When the surface reaction CH₂CCH(ads) + O(ads) → CHCCH(ads) + OH(ads) on Ru(101̄1) is calculated with RPBE//rev-vdW-DF2, the transition-state energy relative to the separately adsorbed reactants is 1.46 eV.
When Al on Zn's site next to a vacancy of Zn in InGaZnO4 (P2/m) (Ga and Zn ordered in rows, charge 0, spin 1/2, about C1 symmetry, nucleus: In with 6 O at 2.10 to 2.28 Å, 4.62 Å from the atom with the most spin) is calculated with r2SCAN on HSE06 geometries (remark: this charge is never the stable one), the NQCC of ¹¹⁵In is 209 MHz and the N↑ − N↓ in the atom's Voronoi cell is 0.000 electrons.
We ran r2SCAN-D4//ωB97X-D3(BJ) on the gas-phase ion-pair formation e⁻ + iPr → CH3CH⁺ (rearranged) + CH3⁻ + e⁻ (parent molecule: isopropyl radical) (remark: not checked against measurements) and found that its thermochemical threshold at 0 K is 11.54 eV.
When gaseous Ta(SH)5 (name: pentakis(sulfanyl)tantalum) is calculated with ωB97M-V//ωB97X-D3(BJ), the S 3p character of the vertically ionized orbital is 98 % and the RMS radius of the orbital vacated by vertical ionization is 2.6 Å.
We ran PBEsol on rescaled r2SCAN geometries (VASP) on Sb_Si at the ESF on the (111) plane in cubic Si (silicon) (No. 227) (defect charge 0, associated charge carrier included, high-doping limit) (remark: not checked against measurements) and found that its E_seg at the site nearest the fault plane, negative for binding is 0.003 eV and its segregation energy at the lowest-energy site near the fault (negative = bound) is -0.035 eV.
We ran RPBE//rev-vdW-DF2 on the surface reaction SiHBr_ads → SiH_ads + Br_ads on C54-type TiSi₂(131) terminated by both Si and Ti atoms (axis convention a < b < c) (remark: not checked against measurements) and found that its ΔEr (each adsorbed species calculated separately) is -0.62 eV.
We ran PBEsol on r2SCAN geometries on the APB on (112) in cubic AlAs (aluminum arsenide) (No. 216) (laterally translated relative to the ideal structure, mean value for the two inequivalent boundaries) (remark: not checked against measurements; the two boundaries charge each other, so it depends on their spacing) and found that its planar fault energy is 1079 mJ/m².
We ran transition-state theory on r2SCAN+rVV10 on the reaction O-H* + Hf(NMe2)4 → O-Hf(NMe2)3* + HNMe2 (Hf(NMe2)4 = tetrakis(dimethylamido)hafnium) at a full inhibitor layer of butanethiol (bound by BuSH + OH* → C4H9S* + H2O; 3.3 per nm²), less one molecule per cell, on a-HfO₂ (6.7 OH/nm²) (1.19 nm² supercell, gas pressure 10 Pa) (remark: not checked against measurements; an unconfirmed saddle; one patch of a glass that a learned potential made; with estimated vibrations) and found that its lg(k_rev/s⁻¹), T = 250 °C is 8.0 and its log10 of the probability of reaction per gas-surface collision at 250 °C is -0.2.
We ran LAK ΔSCF on r2SCAN geometries on an O atom (neighbours Zn at 2.00 Å (which has 3 O), In at 2.06 Å (5 O), In at 2.11 Å (5 O); 2.92 Å from the defect) at an O vacancy (charge 0; the missing O was bonded to 3 In and 1 Zn; nearest metals Zn at 1.8 Å, In at 1.9 Å, In at 2.1 Å, In at 2.2 Å and In at 3.6 Å) in non-crystalline In–Ga–Zn oxide with [In]:[Ga]:[Zn] = 2:1:1 (remark: not checked against measurements; a learned potential made the glass; includes a lasting rearrangement of the glass) and found that its O 1s core-level shift (CLS) from the mean O binding energy in the pristine film is -0.75 eV.
We ran rev-vdW-DF2 on CHOH(ads) on Mo(110) precovered with cyclopentadienyl (Cp) groups at 2.3 per nm² (in-plane cell area 1.75 nm²) (remark: this method missed its lab check on clean surfaces) and found that its energy of formation from CH₄(g), H₂O(g) and H₂(g) is 0.94 eV.
When a rutile (001) TiO₂/SiO₂ SL (3 then 1 cation planes per repeat, zero-stress cell, Amm2 (No. 38), axes as in ideal rutile, a ≤ b) is calculated with r2SCAN+rVV10 (remark: not checked against measurements), the lattice parameter a is 4.478 Å, the b-axis lattice constant is 4.478 Å, the cell parameter along the c axis is 2.896 Å, the cell volume per formula unit is 29.04 Å3 and the largest cell-angle deviation Δθ_max from 90° is 0.2 °.
When Co_Al in wurtzite aluminum nitride (-1 charge state with 3 unpaired e⁻) is calculated with r²SCAN, the smallest eigenvalue of the on-site force-constant matrix of Co is 11.4 eV/Å², the intermediate principal value of the onsite force-constant tensor Φii of the cobalt atom is 12.9 eV/Å² and the on-site IFC of Co (stiffest axis) is 12.9 eV/Å².